| Compound | Space group | System | Method | Remark | Result |
|---|---|---|---|---|---|
| MAX-phase Zr₂InN | - | (101̄0) facet | RPBE | - | RPBE E_ads(H₂O, molecular) -0.55 eV |
| Dy₂O₂(CN₂) | P3̄m1, No. 164 | - | r2SCAN+rVV10 | - | modulus of rigidity (G) 22 GPa; elastic modulus 61 GPa |
| W₂₃Rh₄₈Si | Pm, No. 6 | - | DFT-PBEsol | - | mean atomic volume 14.1 Å³ per atom |
| RbNd2AgS4 | Cmcm | - | r2SCAN+rVV10 | no self-trapped carrier was found | self-trapped hole (STH) binding energy 0.00 eV |